Calculated properties

At the DFT-PBE level, NaCrSe2 [R-3m, #166] shows a lattice constant a of 3.778 Å, a lattice constant c of 20.48 Å, a density of 4.584 g/cm³, a mean distance to the nearest neighbour of 2.676 Å and a shortest distance between two atoms of 2.569 Å. Experiment gives it a = 3.732 Å. At the DFT-PBE level, the (010) facet of cotunnite-type calcium fluoride (3.6 Å thin film) shows an ionization energy of 9.2 eV. Experimentally, CaF2 (Fm-3m) has an ionisation energy of 11.96 eV (printed as work function, Fermi energy plus half the gap). According to DFT (LDA), ScAl5N6 [R3, #146] has a lattice constant a of 5.503 Å and a lattice constant c of 14.78 Å. At the DFT-PBEsol level, ScGaAl6N8 [F-43m, #216] shows a bulk modulus of 190 GPa. According to DFT (LDA), the (001) facet of orthorhombic indium monosulfide (7.9 Å thin film) (remark: doubtful: it includes the strain energy of another functional's geometry) has a surface energy of 0.5 J/m2. At the DFT-PBE level, the (100) facet of tetragonal Heusler FeRh2Sb (8.1 Å thin film) shows a calculated band gap of 0.0 eV. At the DFT (LDA) level, Sn-site Sb in Si3Ge2Sn [P3m1, #156] (sublattice concentration 1/4) shows a substitution energy of 0.5 eV. At the DFT-PBEsol level, the (110) facet of chalcopyrite silver indium telluride (7.0 Å thin film) shows an electron affinity of 4.2 eV. At the BLYP level, the (110) facet of rock-salt aluminum nitride (21.5 Å thin film) shows an electron affinity of 2.9 eV. Measurements on AlN (phase not stated) find an electron affinity of 1.9 eV (clean surface, approximate). According to DFT (LDA), N-site O (next to 1 In and 5 Sc) in Sc3InAlN5 [Cm, #8] (sublattice concentration 1/15) has a calculated widest gap near the Fermi level of 0.921 eV and a calculated gap between filled and empty levels of 0.000 eV. At the GFN1-xTB (tight binding) level, Si5C3Ge2 [P3m1, #156] (remark: doubtful: it relaxed to a cell whose proportions differ from the given one's by over 8%) shows a density of states within about 0.4 eV of the Fermi level of 0.097 states/eV per atom. According to PET-OMat-S (machine-learned potential), Ga substituting for Zn (site 2 of 2) in Zn3P2S8 [P-4n2] (1 in 6) has a substitution energy of 0.8 eV. According to DFT-PBEsol, the neutral O vacancy (site 2 of 6) in CaMn2Si4O12 [C2, #5] (38-site supercell) has a density of states within about 0.4 eV of the Fermi level of 0.066 states/eV per atom, a spin polarisation near the Fermi level of 99.95 %, a net spin moment of the cell of 16 μB and a largest spin moment on one atom of 3.142 μB. At the MACE-MPA-0 (machine-learned potential) level, CoPtCu [P3m1, #156] shows a lowest optical phonon at the zone centre (negative if imaginary) of 82.45 cm⁻¹. According to HSEsol, the (11-20) facet of InAl2NP2 [P3m1, #156] (5.6 Å thin film) has an electron affinity of 4.3 eV. According to PET-MAD-S 1.6 (machine-learned potential), ScNbB2 [Pmn2_1, #31] has a bulk modulus of 165 GPa.